Simulation summary

* monoclinic NaCuO2 (sodium cuprate(III)) (space group C2/m): r2SCAN+U total magnetic moment per atom 0.00 Bohr magnetons per atom
* triclinic Al2TeS5 (space group P1): r2SCAN+rVV10 ΔH_f -0.73 eV per atom
* MnFe2O4 (space group Pc): r2SCAN+U modulus of rigidity (G) 23 GPa, E 63 GPa
* tetragonal Cr3Mn2 (space group I4/mmm), (100) surface plane: r2SCAN+rVV10 E_vac − E_F 3.93 eV
* MoAu3P2 (space group Cm): r2SCAN+rVV10 total magnetic moment per atom 0.00 Bohr magnetons per atom
* rhombohedral PbNiO3 (lead nickelate) (space group R3c), (10-14) surface plane: r2SCAN surface energy γ 1.08 J/m^2
* orthorhombic MgPNS2 (space group Cmc21): r2SCAN+rVV10 mass density 2.22 g/cm^3, E_compound − E_competing phases 233 meV/atom, atomization energy per atom 4.01 eV per atom
* orthorhombic LaMoN3 (space group Pna21): DD-RSH-CAM with spin-orbit coupling offset of the lowest direct gap above the band gap calculated with DD-RSH-CAM 0.26 eV
* monoclinic SrY2Te4 (space group C2/m): r2SCAN total magnetic moment per atom 0.00 Bohr magnetons per atom
* MgAuO2(NO3) (space group Pbca), no spin: r2SCAN+rVV10 ΔH_f -0.98 eV per atom
* MoAgSi2 (space group C2/m): r2SCAN ΔH_f -0.19 eV per atom
* monoclinic Pd2Al3O7 (space group C2/m): r2SCAN (remark: the magnetic order is undecided) max. atomic moment 0.81 μ_B, saturation magnetisation μ_0M_s 0.00 T, magnitude of the spin polarization at the Fermi level 0.00 %, E(lowest non-FM order) − E(FM) 0.0 meV per magnetic atom